{"formula": "LaRh2Zn9", "sg": "I41/amd, No. 141", "xc": "r2SCAN", "real part of the dielectric function at 633 nm": -6.9, "imaginary relative permittivity (2nk) at 633 nm": 19}
{"formula": "Y2Ga3Sn3", "sg": "Pmmm", "xc": "r2SCAN", "real part of the dielectric function at 633 nm": -18, "imaginary relative permittivity (2nk) at 633 nm": 29}
{"formula": "CoCu3Be4", "sg": "P4/mmm, No. 123", "xc": "r2SCAN", "real part of the dielectric function at 633 nm": -15, "imaginary relative permittivity (2nk) at 633 nm": 13}
{"formula": "AuZr4S8", "sg": "F-43m, No. 216", "xc": "r2SCAN", "real part of the dielectric function at 633 nm": 13, "imaginary relative permittivity (2nk) at 633 nm": 3.3}
{"formula": "Ag3SiSe4", "sg": "I-42m, No. 121", "xc": "r2SCAN+rVV10", "real part of the dielectric function at 633 nm": 4.0, "imaginary relative permittivity (2nk) at 633 nm": 0.88}
{"formula": "Sr2Pd2Ag", "sg": "C2/c", "xc": "r2SCAN", "real part of the dielectric function at 633 nm": -2.3, "imaginary relative permittivity (2nk) at 633 nm": 12}
{"formula": "BaSr4Zn5", "sg": "P4/mmm, No. 123", "xc": "r2SCAN", "real part of the dielectric function at 633 nm": -7.2, "imaginary relative permittivity (2nk) at 633 nm": 12}
{"formula": "Pt2Zn2Ga", "sg": "P-3m1, No. 164", "xc": "r2SCAN", "real part of the dielectric function at 633 nm": -6.2, "imaginary relative permittivity (2nk) at 633 nm": 6.8}
{"formula": "Mg2Ag5Ga5", "sg": "C2/m, No. 12", "xc": "r2SCAN", "real part of the dielectric function at 633 nm": -22, "imaginary relative permittivity (2nk) at 633 nm": 20}
{"formula": "MgPtAgZn", "sg": "F-43m, No. 216", "xc": "r2SCAN", "real part of the dielectric function at 633 nm": -15, "imaginary relative permittivity (2nk) at 633 nm": 3.7}
{"formula": "ScHf2Sb", "sg": "Cmcm, No. 63", "xc": "r2SCAN", "real part of the dielectric function at 633 nm": 2.9, "imaginary relative permittivity (2nk) at 633 nm": 17}
{"formula": "CaAg4As2", "sg": "R-3m, No. 166", "xc": "r2SCAN", "real part of the dielectric function at 633 nm": 13, "imaginary relative permittivity (2nk) at 633 nm": 21}
{"formula": "Hf2Ni3Au", "sg": "P4mm, No. 99", "xc": "r2SCAN", "real part of the dielectric function at 633 nm": 10, "imaginary relative permittivity (2nk) at 633 nm": 12}
{"formula": "Ag2MgInTe4", "sg": "I-4, No. 82", "xc": "r2SCAN+rVV10", "real part of the dielectric function at 633 nm": 6.2, "imaginary relative permittivity (2nk) at 633 nm": 0.77}
{"formula": "Mg2Ni3Al", "sg": "R-3m", "xc": "r2SCAN", "real part of the dielectric function at 633 nm": -10, "imaginary relative permittivity (2nk) at 633 nm": 17}
{"formula": "Mg2Rh3Sn", "sg": "P-3m1", "xc": "r2SCAN", "real part of the dielectric function at 633 nm": -2.2, "imaginary relative permittivity (2nk) at 633 nm": 18}
{"formula": "Sc2IrAgC", "sg": "P4/mmm, No. 123", "xc": "r2SCAN", "real part of the dielectric function at 633 nm": 1.6, "imaginary relative permittivity (2nk) at 633 nm": 17}
{"formula": "La3Co2B2N3", "sg": "I4/mmm, No. 139", "xc": "r2SCAN", "real part of the dielectric function at 633 nm": 7.3, "imaginary relative permittivity (2nk) at 633 nm": 13}
{"formula": "La2ScAlO", "sg": "P4/mmm, No. 123", "xc": "r2SCAN", "real part of the dielectric function at 633 nm": 1.6, "imaginary relative permittivity (2nk) at 633 nm": 19}
{"formula": "Ca2Au3Si", "sg": "Cm, No. 8", "xc": "r2SCAN", "real part of the dielectric function at 633 nm": 0.05, "imaginary relative permittivity (2nk) at 633 nm": 16}
{"formula": "C15 HfNi2", "sg": "Fd-3m, No. 227", "xc": "r2SCAN", "real part of the dielectric function at 633 nm": -15, "imaginary relative permittivity (2nk) at 633 nm": 29}
{"formula": "Cr2FeIr", "sg": "Immm, No. 71", "xc": "r2SCAN", "real part of the dielectric function at 633 nm": 4.5, "imaginary relative permittivity (2nk) at 633 nm": 31}
{"formula": "Cu6ScO8", "sg": "Fm-3m, No. 225", "xc": "r2SCAN", "real part of the dielectric function at 633 nm": 3.2, "imaginary relative permittivity (2nk) at 633 nm": 3.4}
{"formula": "BaCaZn2In2", "sg": "P-3m1, No. 164", "xc": "r2SCAN", "real part of the dielectric function at 633 nm": -2.9, "imaginary relative permittivity (2nk) at 633 nm": 21}
{"formula": "Hf2ZrTiN", "sg": "P4/mmm", "xc": "r2SCAN", "real part of the dielectric function at 633 nm": 1.6, "imaginary relative permittivity (2nk) at 633 nm": 21}
{"formula": "CaLa3Y2Se6", "sg": "C2/m", "xc": "r2SCAN+rVV10", "real part of the dielectric function at 633 nm": -0.96, "imaginary relative permittivity (2nk) at 633 nm": 3.1}
{"formula": "Nb4GeB2P", "sg": "P-6m2, No. 187", "xc": "r2SCAN", "real part of the dielectric function at 633 nm": 7.3, "imaginary relative permittivity (2nk) at 633 nm": 23}
{"formula": "Th2CuAuAl6", "sg": "P4mm, No. 99", "xc": "r2SCAN", "real part of the dielectric function at 633 nm": -2.2, "imaginary relative permittivity (2nk) at 633 nm": 23}
{"formula": "Y2Pt3AgGe4", "sg": "P-4m2, No. 115", "xc": "r2SCAN", "real part of the dielectric function at 633 nm": -3.6, "imaginary relative permittivity (2nk) at 633 nm": 12}
{"formula": "bcc lithium", "xc": "r2SCAN", "real part of the dielectric function at 633 nm": -11, "imaginary relative permittivity (2nk) at 633 nm": 0.64}
{"formula": "RhIr2Sn4", "sg": "R-3m, No. 166", "xc": "r2SCAN", "real part of the dielectric function at 633 nm": -2.2, "imaginary relative permittivity (2nk) at 633 nm": 14}
{"formula": "Sr3Mg4Sn4", "sg": "Immm, No. 71", "xc": "r2SCAN", "real part of the dielectric function at 633 nm": 23, "imaginary relative permittivity (2nk) at 633 nm": 26}